Simulation summary

* BaNiSe2O8 (R-3): PBEsol+DMFT highest long-lived on-site d-electron moment in the paramagnetic (PM) phase 1.868 Bohr magnetons, maximum equal-time d-shell moment 1.906 Bohr magnetons
* Na$_{6}$OTe$_{2}$ (P$\bar{3}$m1, No. 164), neutral sodium monovacancy, 27-atom cell, chemical potentials of the pure elements: AM05 (remark: doubtful: it includes the strain energy of another functional's geometry) defect formation energy 2.2 eV
* cubic In$_{2}$O$_{3}$, substitutional ruthenium impurity at the indium site (site 1 of 2), substitution level 1/16: HSE06 hybrid DFT (remark: doubtful: it includes the strain energy of another functional's geometry) energy of substitution 2.1 eV
* Ta$_{2}$CuO$_{6}$ (P$\bar{1}$, No. 2): MACE-MPA-0 (machine-learned potential) (remark: not the ground state) formation enthalpy -2.4 eV atom⁻¹
* (11$\bar{2}$0) α-MoB$_{2}$ surface (P6/mmm, No. 191), film thickness 6.0 Å: GGA-PBEsol E$_{vac}$ − E$_{F}$ 5.4 eV
* AgNaF$_{4}$ (I4/mcm, No. 140): TM theoretical maximum bandgap in the neighbourhood of the Fermi energy 3.713 eV, theoretical electronic gap between occupied and empty levels 1.603 eV
* (100) AcLi$_{2}$BS$_{4}$ surface (I$\bar{4}$2m, No. 121), film thickness 15.8 Å: MS0 (remark: doubtful: it includes the strain energy of another functional's geometry) surface formation energy 0.7 J/m²
* VNbGe₂Sb₂ (P4mm), point defect Va_Nb⁰, 24-site supercell: HSE06 hybrid DFT DOS near E$_{F}$ (about ±0.4 eV) 0.255 states/eV per atom
* Sn2HgO2Cl2 (C2/m): MS1 (remark: doubtful) hole effective mass m$_{h}$* harmonically averaged over directions 1.461 m_e
* Zn$_{5}$HgSe$_{6}$ (R3, No. 146), neutral mercury antisite on the selenium site (site 3 of 4), 24-atom cell, chemical potentials of the pure elements: r2SCAN meta-GGA defect formation energy 4.2 eV
* (001) SnAg$_{8}$ surface (I4/mmm, No. 139), film thickness 6.1 Å: GGA-PBEsol (remark: doubtful) DOS near E$_{F}$ (about ±0.2 eV) 0.255 states/eV per atom
* Ti$_{2}$WO$_{6}$, (10$\bar{1}$0)-cut slab, thickness: approx. 13 Å, indexing: ordered cell, substitution: V for outermost Ti: GGA-PBEsol magnetic moment 0.3 μB per atom
* BaCoSi (P4/nmm), neutral Ba interstitial, 24-atom cell, from the pure elements: AM05 (remark: doubtful: it includes the strain energy of another functional's geometry) defect formation energy 2.3 eV
* Mg3Rh3Bi (R-3m), neutral Bi vacancy, 28-atom cell: revTPSS DOS near E$_{F}$ (about ±0.4 eV) 0.312 states/eV per atom
* (100) TiZrN surface (Pmn2$_{1}$, No. 31), film thickness 4.7 Å: GGA-PBEsol surface formation energy 2.5 J/m²
* Sn$_{2}$Co (I4/mcm, No. 140), substitutional zinc impurity at the cobalt site, substitution level 1/8: GGA-PBEsol energy of substitution 0.7 eV
* CoPdO$_{2}$ delafossite, substitutional tungsten impurity at the cobalt site, 14.3% W-doped: HSE06 hybrid DFT DOS near E$_{F}$ (about ±0.4 eV) 0.280 states/eV per atom
* PtPd2Te6 (R-3), (10-11) surface, 11.3 Å film: r²SCAN+SOC (remark: doubtful: it includes the strain energy of another functional's geometry) surface formation energy 0.6 J/m²
* Nb$_{2}$AsP (Cm, No. 8), neutral phosphorus monovacancy (site 2 of 2), 24-atom cell, chemical potentials of the pure elements: optB88-vdW (remark: doubtful: it includes the strain energy of another functional's geometry) defect formation energy 4.3 eV
* (11$\bar{2}$0) HgCaO$_{2}$ surface (R$\bar{3}$m, No. 166), film thickness 3.6 Å: r2SCAN meta-GGA electron affinity χ 2.3 eV
* WBa$_{3}$O$_{6}$ (R$\bar{3}$, No. 148): r2SCAN meta-GGA elastic stiffness c44 17.41 GPa, Poisson's ratio (Hill) 0.382, longitudinal sound velocity v$_{l}$ (polycrystalline) 4.367 km/s, v$_{t}$ (polycrystal) 1.911 km/s, Debye temperature Θ$_{D}$ from the average sound velocity 242.9 K
* (110) AlRh$_{2}$Mg surface (P4/mmm, No. 123), film thickness 4.2 Å: HSE06 hybrid DFT (remark: doubtful: it includes the strain energy of another functional's geometry) surface formation energy 2.0 J/m²
* tetragonal BiOCl (P4/nmm), sheet, 2 layers: DFT-LDA hole effective mass m$_{h}$* harmonically averaged over directions 0.752 m_e
* (101) AgNiZr$_{4}$ surface (P4/mcc, No. 124), film thickness 6.2 Å: WC E$_{vac}$ − E$_{F}$ 3.0 eV